Simulation summary

According to r²SCAN, N6 Nb4 Ta1 V1 in P-6 (+2% uniaxial strain along [1-100], other dimensions held) has an average nearest-neighbor distance ⟨d_NN⟩ of 2.082 angstrom, a minimum first-shell coordination distance d_min of Nb of 2.041 angstrom and a distance from Nb to its farthest first-shell neighbor of 2.166 angstrom. At the PBEsol level, a 2D slab of Nb1 Sc1 Se6 shows an average nearest-neighbor distance ⟨d_NN⟩ of 2.552 angstrom, a height difference Δz between the highest and lowest atoms of 6.490 angstrom, an a-axis lattice constant of 3.479 angstrom, a lattice constant b of 5.236 angstrom and a mean bond length between the Sc site and its 8 nearest neighbours of 2.751 angstrom. At the PBE level, Ge2 Ni3 Pt1 Si2 in Pm (-1.5% biaxial strain in the (001) plane, other dimensions held) shows an average nearest-neighbor distance ⟨d_NN⟩ of 2.335 angstrom, a minimum first-shell coordination distance d_min of Si of 2.241 angstrom and a distance from Si to its farthest first-shell neighbor of 2.736 angstrom. According to PBE, Ba2 O6 Pb1 Zr1 in P4/mmm (+1% biaxial strain in the (110) plane, other dimensions held) has an average nearest-neighbor distance ⟨d_NN⟩ of 2.302 angstrom, a minimum first-shell coordination distance d_min of O of 2.086 angstrom and a distance from O to its farthest first-shell neighbor of 2.207 angstrom. According to PBE, Cu2MnSnSe4 (copper manganese tin selenide) in I-42m (on the lattice of Cu2MnSnS4) has an average nearest-neighbor distance ⟨d_NN⟩ of 2.346 angstrom and a mean bond length between the Se site and its 4 nearest neighbours of 2.382 angstrom. According to PBE, H1 In1 O2 in Pmn21 (-3.6% biaxial strain in the (001) plane, other dimensions held) has an average nearest-neighbor distance ⟨d_NN⟩ of 1.420 angstrom, a minimum first-shell coordination distance d_min of H of 1.082 angstrom and a distance from H to its farthest first-shell neighbor of 1.082 angstrom. According to PBE, Cr2WMoN4 in Cm (+2.4% biaxial strain in the (100) plane, other dimensions held) has an average nearest-neighbor distance ⟨d_NN⟩ of 2.104 angstrom, a minimum first-shell coordination distance d_min of W of 2.113 angstrom and a distance from W to its farthest first-shell neighbor of 2.176 angstrom. According to PBEsol, Ag1 B1 Ge1 in P63/mmc (on the lattice of AgBSi) has an average nearest-neighbor distance ⟨d_NN⟩ of 2.264 angstrom and a mean bond length between the Ge site and its 3 nearest neighbours of 1.981 angstrom. At the PBEsol level, As1 Ga3 N1 P1 in P3m1 (on the lattice of Al3NPAs) shows an average nearest-neighbor distance ⟨d_NN⟩ of 2.159 angstrom and a mean radius of the first coordination shell around the gallium site of 2.227 angstrom. According to PBE, As2 Cs1 F12 Tl1 in P-1 (-3.6% biaxial strain in the (001) plane, other dimensions held) has an average nearest-neighbor distance ⟨d_NN⟩ of 1.932 angstrom, a minimum first-shell coordination distance d_min of Tl of 2.992 angstrom and a distance from Tl to its farthest first-shell neighbor of 3.142 angstrom. According to PBE, O6 Si2 Ti1 in C2 (+1.5% biaxial strain in the (001) plane, other dimensions held) has an average nearest-neighbor distance ⟨d_NN⟩ of 1.654 angstrom, a minimum first-shell coordination distance d_min of Ti of 1.816 angstrom and a distance from Ti to its farthest first-shell neighbor of 1.819 angstrom. At the PBE level, O6 Re1 W1 in P4/mmm (+1.2% shear strain between [001] and [100]) shows an average nearest-neighbor distance ⟨d_NN⟩ of 1.899 angstrom, a minimum first-shell coordination distance d_min of O of 1.887 angstrom and a distance from O to its farthest first-shell neighbor of 1.929 angstrom. According to PBE, As1 Bi1 Cd1 Sn1 in R3m (on the lattice of CdSnSbBi) has an average nearest-neighbor distance ⟨d_NN⟩ of 2.785 angstrom and a mean bond length between the As site and its 4 nearest neighbours of 2.742 angstrom. At the PBE level, Ni1 Pt3 Si8 Ti4 in Pm (+2% uniaxial strain along [001], other dimensions held) shows an average nearest-neighbor distance ⟨d_NN⟩ of 2.456 angstrom, a minimum first-shell coordination distance d_min of Pt of 2.423 angstrom and a distance from Pt to its farthest first-shell neighbor of 2.945 angstrom. According to r²SCAN, ZrHfSiGe in Pmm2 (on the lattice of ZrTiSiGe) has an average nearest-neighbor distance ⟨d_NN⟩ of 2.667 angstrom and a mean bond length between the Hf site and its 12 nearest neighbours of 2.922 angstrom. According to PBE, Cd3 Hg1 Mg2 Te6 in Cm (+3% biaxial strain in the (100) plane, other dimensions held) has an average nearest-neighbor distance ⟨d_NN⟩ of 2.898 angstrom, a minimum first-shell coordination distance d_min of Te of 2.878 angstrom and a distance from Te to its farthest first-shell neighbor of 2.944 angstrom. At the PBE level, Ir (iridium) (+1.5% biaxial strain in the (111) plane, other dimensions held) shows an average nearest-neighbor distance ⟨d_NN⟩ of 2.751 angstrom, a minimum first-shell coordination distance d_min of Ir of 2.751 angstrom and a distance from Ir to its farthest first-shell neighbor of 2.778 angstrom. At the PBE level, a sheet of Ge3S5Te shows an average nearest-neighbor distance ⟨d_NN⟩ of 2.444 angstrom, a height difference Δz between the highest and lowest atoms of 3.448 angstrom, an a-axis lattice constant of 3.405 angstrom, a lattice constant b of 18.64 angstrom and a mean radius of the first coordination shell around the germanium site of 2.434 angstrom. According to PBE, a 2D slab of GeSb2Te4 (GST124) (+1% biaxial strain in its plane) has an average nearest-neighbor distance ⟨d_NN⟩ of 2.994 angstrom, a height difference Δz between the highest and lowest atoms of 11.04 angstrom, a minimum first-shell coordination distance d_min of Te of 2.846 angstrom and a distance from Te to its farthest first-shell neighbor of 3.316 angstrom. At the PBEsol level, Nb3V2N5 in I4/mmm (-1.5% biaxial strain in the (001) plane, other dimensions held) shows an average nearest-neighbor distance ⟨d_NN⟩ of 2.084 angstrom, a minimum first-shell coordination distance d_min of Nb of 2.108 angstrom and a distance from Nb to its farthest first-shell neighbor of 2.253 angstrom. At the r²SCAN level, a 2D slab of Ga4 S3 Se1 (+1.6% uniaxial strain in its plane, at right angles to a shortest lattice vector, other dimensions held) shows an average nearest-neighbor distance ⟨d_NN⟩ of 2.361 angstrom, a height difference Δz between the highest and lowest atoms of 4.673 angstrom, a minimum first-shell coordination distance d_min of S of 2.341 angstrom and a distance from S to its farthest first-shell neighbor of 2.368 angstrom. According to PBEsol, a 2D slab of TaS2 (tantalum(IV) sulfide) has an average nearest-neighbor distance ⟨d_NN⟩ of 2.460 angstrom, a height difference Δz between the highest and lowest atoms of 3.070 angstrom, an a-axis lattice constant of 3.329 angstrom and a mean bond length between the S site and its 3 nearest neighbours of 2.460 angstrom. According to PBEsol, YSc2InN4 in I-4m2 (+1.6% uniaxial strain along [110], other dimensions held) has an average nearest-neighbor distance ⟨d_NN⟩ of 2.246 angstrom, a minimum first-shell coordination distance d_min of Y of 2.335 angstrom and a distance from Y to its farthest first-shell neighbor of 2.390 angstrom. According to PBE, Cr5Te8 in P-3m1 (+2% biaxial strain in the (0001) plane, other dimensions held) has an average nearest-neighbor distance ⟨d_NN⟩ of 2.757 angstrom, a minimum first-shell coordination distance d_min of Cr of 2.735 angstrom and a distance from Cr to its farthest first-shell neighbor of 3.087 angstrom. At the PBEsol level, a 2D slab of Bi1 Sb1 Se3 (+4.8% biaxial strain in its plane) shows an average nearest-neighbor distance ⟨d_NN⟩ of 2.890 angstrom, a height difference Δz between the highest and lowest atoms of 6.561 angstrom, a minimum first-shell coordination distance d_min of Bi of 2.876 angstrom and a distance from Bi to its farthest first-shell neighbor of 3.085 angstrom. According to PBEsol, Ge4 S3 Se1 in Pm-3m (remark: doubtful) has an average nearest-neighbor distance ⟨d_NN⟩ of 2.699 angstrom. At the PBEsol level, Co1 Mn1 Ni6 in P4/mmm (+1.6% biaxial strain in the (001) plane, other dimensions held) shows an average nearest-neighbor distance ⟨d_NN⟩ of 2.471 angstrom, a minimum first-shell coordination distance d_min of Co of 2.459 angstrom and a distance from Co to its farthest first-shell neighbor of 2.505 angstrom. At the PBEsol level, Pt3 Si4 Zr1 in Pm (+3% biaxial strain in the (001) plane, other dimensions held) shows an average nearest-neighbor distance ⟨d_NN⟩ of 2.493 angstrom, a minimum first-shell coordination distance d_min of Pt of 2.419 angstrom and a distance from Pt to its farthest first-shell neighbor of 3.161 angstrom. According to PBEsol, sarcopside-type Ni3P2O8 in P21/c (+3% uniaxial strain along [010], other dimensions held) has an average nearest-neighbor distance ⟨d_NN⟩ of 1.666 angstrom, a minimum first-shell coordination distance d_min of Ni of 1.999 angstrom and a distance from Ni to its farthest first-shell neighbor of 2.177 angstrom. According to PBE, Al1 La1 Lu2 O6 in P3m1 (on the lattice of LaLu2ScO6) has an average nearest-neighbor distance ⟨d_NN⟩ of 2.154 angstrom and a mean bond length between the Al site and its 4 nearest neighbours of 2.032 angstrom. According to PBEsol, Ga1 O6 Sc3 in R3 (on the lattice of In3GaO6) has an average nearest-neighbor distance ⟨d_NN⟩ of 2.054 angstrom and a mean bond length between the Sc site and its 6 nearest neighbours of 2.161 angstrom. At the PBEsol level, Al1 Fe3 Ni3 Sb1 in Amm2 (+1.5% biaxial strain in the (001) plane, other dimensions held) shows an average nearest-neighbor distance ⟨d_NN⟩ of 2.492 angstrom, a minimum first-shell coordination distance d_min of Al of 2.555 angstrom and a distance from Al to its farthest first-shell neighbor of 2.639 angstrom.